First-principles data

## am-InGaZnO₄ with a surface OH concentration of 6.9 per nm², surface O atom (bonded to H and Ga, and to In of the adsorbate; donating an H bond to O; 0.2 Å below the adsorbate-free surface's top heavy atom) beside intact adsorbed InEt3, adsorption density 0.86 nm⁻²
r²SCAN ΔSCF on r²SCAN+rVV10 geometries results
remark: its lab check passed, but had no case like this; one small patch, and a learned potential made the glass; the surface is metastable, as it has a lower form
O 1s binding energy (referenced to the vacuum level of the adsorbate-free surface, calibrated to one measured line): 536.54 eV
oxygen 1s core-electron binding energy shift (ΔCEBE) from the same level in the substrate: 2.00 eV
O 1s CLS in the initial-state approximation, relative to the substrate peak: 0.82 eV
O 1s final-state shift vs. the substrate line: 1.18 eV

## hydroxylated α-Al₂O₃(0001) termination with 15.3 μ-OH/nm², surface O atom (bonded to 2 Al, and to Si of the adsorbate; 0.1 Å above the adsorbate-free surface's top heavy atom; one of 2 alike) beside the adsorbed product of the step O-H* + O-SiHCl2* → (O)2SiHCl* + HCl (earlier: SiHCl3 binds at O-H and loses Cl as HCl), adsorption density 0.73 nm⁻²
HSE06 ΔSCF on r²SCAN+rVV10 geometries results
remark: its lab check passed, but had no case like this; the product may have lower forms
O 1s binding energy (referenced to the vacuum level of the adsorbate-free surface, calibrated to one measured line): 534.91 eV
oxygen 1s core-electron binding energy shift (ΔCEBE) from the same level in the substrate: 0.75 eV

## Ru(0001) with one fcc-bound H atom per top-layer Ru atom, O atom (in C2H5O; bonded to C, and to 3 Ru of the surface) of reacted MeCHO (turned into C2H5O (with H from the slab, on Ru)), adsorption density 0.99 nm⁻²
r²SCAN ΔSCF on r²SCAN+rVV10 geometries results
remark: other products may be lower
oxygen 1s electron binding energy below the Fermi level after calibration against a single experimental peak: 531.28 eV

## clean monoclinic HfO₂(001) slab, surface O atom (bonded to 2 Hf, and to Mo of the adsorbate; 0.1 Å above the adsorbate-free surface's top heavy atom) beside reacted MoO2Cl2 (split into ClMoO2 (on Hf and O) and Cl (on Hf)), adsorption density 0.95 nm⁻²
HSE06 ΔSCF on r²SCAN+rVV10 geometries results
remark: its lab check passed, but had no case like this; the surface is metastable, as it has a lower form; other products may be lower
O 1s binding energy (referenced to the vacuum level of the adsorbate-free surface, calibrated to one measured line): 536.31 eV
oxygen 1s core-electron binding energy shift (ΔCEBE) from the same level in the substrate: 0.27 eV